Task: estimate the DFT (r2SCAN) result for Ni_Fe (3-fold site) in Fe₅B₂Si [I4/mcm] (1 out of 20).
Answer: average DOS within approximately ±0.4 eV of the Fermi level 0.536 states/eV per atom, spin polarization near E_F -39.67 %, cell spin magnetic moment 41.99 μ_B and largest atomic spin magnetic moment 2.587 μ_B

Q: What does DFT (LDA) give for Cd_Au in CaAuZn₃ [C2/c] (1 out of 6)?
A: The average DOS within approximately ±0.4 eV of the Fermi level is 0.443 states/eV per atom.

Q: What does optB88-vdW give for SrCa₂Ga₂ [I4/mmm]?
A: The average DOS within approximately ±0.4 eV of the Fermi level is 0.872 states/eV per atom.

Task: estimate the rVV10 result for HfVS4 [P-3m1].
Answer: average DOS within approximately ±0.4 eV of the Fermi level 0.435 states/eV per atom, spin polarization near E_F 80.70 % and largest atomic spin magnetic moment 1.121 μ_B

Task: estimate the DFT (LDA) result for Se_S (site 1 of 4) in WVS₄ [P3̄m1] (1 out of 24).
Answer: average DOS within approximately ±0.4 eV of the Fermi level 0.346 states/eV per atom, spin polarization near E_F -9.46 %, cell spin magnetic moment 3.661 μ_B and largest atomic spin magnetic moment 0.554 μ_B

Q: What does optB88-vdW give for Cl_S (site 6 of 8) in Ta₂WMoS₈ [P3m1] (1 out of 32) (remark: doubtful: the cells may differ in a second way, such as a distortion that only some of them made, so their differences needn't come from the stated change)?
A: The average DOS within approximately ±0.4 eV of the Fermi level is 0.372 states/eV per atom.

Task: estimate the DFT (r2SCAN) result for neutral v_Ga (next to 8 Ga and 4 Sc) in Sc₂CoNiGa₁₀ [P4/mmm] (supercell of 28 atoms).
Answer: average DOS within approximately ±0.4 eV of the Fermi level 0.326 states/eV per atom

Q: What does DFT (PBEsol) give for Sn substituting for Ta in D022 TaPd3 [I4/mmm] (20% Sn)?
A: The average DOS within approximately ±0.4 eV of the Fermi level is 0.411 states/eV per atom.

Q: What does DFT (r2SCAN) give for Y_Sc (next to 5 Sb and 1 Te) in Sc₄Sb₃Te [Cmmm] (1 out of 16)?
A: The average DOS within approximately ±0.4 eV of the Fermi level is 0.341 states/eV per atom.

Task: estimate the r2SCAN+rVV10+SOC result for ScPd₅Te [P4/mmm].
Answer: average DOS within approximately ±0.4 eV of the Fermi level 0.357 states/eV per atom

Task: estimate the hybrid DFT (HSE06) result for Sr₃Cu₂AgZn₃ [P6̄2c].
Answer: average DOS within approximately ±0.4 eV of the Fermi level 0.498 states/eV per atom

Task: estimate the r2SCAN+SOC result for neutral v_C (site 3 of 4) in Hf₂Zr₅C₇ [R3̄m] (supercell of 42 atoms).
Answer: average DOS within approximately ±0.4 eV of the Fermi level 0.141 states/eV per atom

Task: estimate the r2SCAN+D3(BJ)-ATM result for Cd substituting for Mg (site 4 of 7) in Mg14YSn [Amm2] (1 in 42).
Answer: average DOS within approximately ±0.4 eV of the Fermi level 0.431 states/eV per atom

Task: estimate the WC result for a (112̄0)-oriented surface of ZrCuAl [P6̄m2] (8.4 Å thick layer).
Answer: average DOS within approximately ±0.4 eV of the Fermi level 0.861 states/eV per atom

Task: estimate the DFT (PBEsol) result for A15 Mo₃Al [Pm3̄n].
Answer: average DOS within approximately ±0.4 eV of the Fermi level 0.435 states/eV per atom

Task: estimate the SOGGA result for Fe substituting for Si in Co2Si [Pnma] (1 in 8).
Answer: average DOS within approximately ±0.4 eV of the Fermi level 0.987 states/eV per atom, spin polarization near E_F -12.65 %, cell spin magnetic moment 10.99 μ_B and largest atomic spin magnetic moment 2.558 μ_B